DFT results

Compound	Symmetry	Theory	Shear modulus [GPa]	Young's modulus [GPa]	observed
VS3	P21/m	r2SCAN+D4	24	59	-
rhombohedral Ag2Zn(CO3)2	R-3	r²SCAN	20	57	-
rhombohedral Sc2Rh3Ga	R-3m	r²SCAN	60	161	-
tetragonal LaIn2Bi	P4/mmm	r2SCAN+rVV10	24	64	-
rhombohedral K3SmBr6	R3	r2SCAN+rVV10	5	12	-
HfIr2	Cmmm	PBEsol	133	342	-
triclinic Ag16Cd8RhSi7O32	P1	r²SCAN	10	30	-
triclinic TlSnS3	P-1	r²SCAN	8	22	-
monoclinic Ca2TaN3	C2/c	r²SCAN	45	114	-
monoclinic Rb6Si2O7	P21/c	r²SCAN	20	52	-
monoclinic BaBiAs2	C2/m	r2SCAN+rVV10	22	56	-
tetragonal Sc5Bi4Te	I4/m	PBEsol	35	90	-
tetragonal MnGa2	P4/mmm	r2SCAN+rVV10	61	153	-
hexagonal Ti3GeC2	P63/mmc	r²SCAN	139	334	shear modulus 142 GPa, Young's modulus 340 GPa
triclinic Ca16GeV15O48	P-1	r2SCAN+U	96	246	-
HgAl2S4	Fd-3m	r²SCAN	35	93	-